DFT results

We ran DD-PBE0 on HSE06 geometries on Na on Hf's site in monoclinic HfO2 (P21/c) (charge -2, spin 1/2, about C1 symmetry, nucleus: Hf with 7 O at 1.94 to 2.28 Å, 2.1 Å from the atom with the most spin) (remark: this charge is never the stable one; the isotropic part lacks core polarization) and found that its Hf-177 isotropic HFCC is -20.2 MHz and its dipolar ¹⁷⁷Hf hyperfine coupling constant T (A∥ = a_iso + 2T) is 1.47 MHz. We ran PBE0-D3(BJ)//ωB97X-D3(BJ) on the gas-phase oxidative addition Pt(CH2CHCH2)2 + NH3 → PtH(CH2CHCH2)2(NH2) (remark: the same calculation in ωB97M-V missed its lab check on transition metals' reaction enthalpies) and found that its 298 K reaction enthalpy is 124.8 kJ/mol. When AlFBr⁻(g) → AlF(g) + Br⁻(g) is calculated with ωB97M-V//ωB97X-D3(BJ) (remark: not checked against measurements), the ΔE of dissociation at 0 K is 1.13 eV. When a neutral C atom on As's site in GaAs (111)A (clean, 2x2 reconstruction) (1.66 nm² slab cell) is calculated with r²SCAN+rVV10 (remark: a carrier lies partly on the slab's underside), the Bader charge of the C atom (in the second atomic layer (a fourfold site)) is -1.49 e, the Bader charge of the C atom (in the second atomic layer (a threefold site)) is -1.23 e, the Bader charge of the C atom (in the fourth atomic layer) is -1.43 e and the Bader charge of the C atom (in the sixth atomic layer) is -1.44 e. We ran HSE on wurtzite-type Al₀.₇₅Sc₀.₂₅N with zinc substituted on 2.08% and hafnium on 2.08% of the cation sites (zero pressure, one Al₃₄Sc₁₂HfZnN₄₈ SQS) (remark: the same calculation in r2SCAN+rVV10 missed its lab check) and found that its electronic dielectric constant in the basal plane is 4.68 and its ε_∞,∥ is 4.88. When Co(NH₃)₃(OH)(H₂O)₂²⁺ (aq) (octahedral, S = 0) is calculated with B3LYP-D4/C-PCM with no outer waters, the O–H bond length for the most positively charged H is 0.973 Å, the ZPVE is 486.1 kJ/mol and the ligancy of Co is 6. We ran RPBE//rev-vdW-DF2 on the reaction MoCp2Cl2* + AlH2* → MoCp2Cl* + AlH2Cl* on Mo(110) (remark: this method puts whole depositions too far uphill) and found that its reaction energy with each species adsorbed separately is -2.63 eV. When TaNiAs (Pnma) (r2SCAN structure, axes b < a < c) is calculated with r²SCAN+SOC + Boltzmann transport with a constant mean free path (remark: the same calculation in r2SCAN missed its lab check; a component's sign depends on the scattering that is assumed), the weak-field ordinary Hall coefficient at 295 K with the magnetic field along the a axis is 52.3 ×10⁻¹⁰ m³/C, the weak-field ordinary Hall coefficient at 295 K with the magnetic field along the b axis is 88.2 ×10⁻¹⁰ m³/C, the R_H (ordinary, B → 0, B ∥ c, T = 295 K, negative if electron-like) is -12.8 ×10⁻¹⁰ m³/C and the ordinary Hall coefficient R_0 in the weak-field limit at 295 K, averaged over directions (negative for electron-like carriers) is 42.5 ×10⁻¹⁰ m³/C. We ran r²SCAN on an In atom (bonded to 6 O at 2.05 to 2.25 Å) in InGaZnO₄ (amorphous, quench rate = 270 K/ps) (pristine, quenched model 8) (remark: such values missed their lab check, which had only other elements; a learned potential made the glass) and found that its ¹¹⁵In quadrupolar coupling constant C_Q is 218 MHz and its asymmetry parameter η of the electric field gradient tensor is 0.56. We ran B2GP-PLYP-D3(BJ)//ωB97X-D3(BJ) on dissociative electron capture by Mo(PF₃) to form Mo + PF₃⁻ in the gas phase (remark: not checked against measurements; a ground state's spin is unsure) and found that its 0 K thermochemical threshold energy is 0.61 eV. We ran r²SCAN on a Ga atom (bonded to 4 O; to 5 O without the defect; 2.11 Å from the defect) at an O vacancy holding one H (charge +1; as H on metal; the missing O was bonded to 3 Ga; nearest metals Ga at 1.7 Å, Ga at 1.9 Å, Ga at 2.1 Å, Ga at 3.3 Å and Ga at 3.4 Å) in amorphous form of Ga₂O₃ (remark: not checked against measurements; a learned potential made the glass; without the cell's charged background, about 0.2 eV higher per unit of positive charge; with the core hole its sign may differ) and found that its initial-state ΔBE(Ga 1s) vs. the Ga mean in the defect-free film is 0.43 eV and its Ga 1s BE shift (initial state only, same atom, defective minus pristine) is 0.21 eV. When the formation of CH₃C(O)CHC(CH₂)O* and H* from acac* on the Ru(101̄5) slab (acac: acetylacetonate) is calculated with optB88-vdW//rev-vdW-DF2 (remark: the same calculation in rev-vdW-DF2 missed its lab check), the activation barrier relative to the adsorbed reactant is 0.57 eV.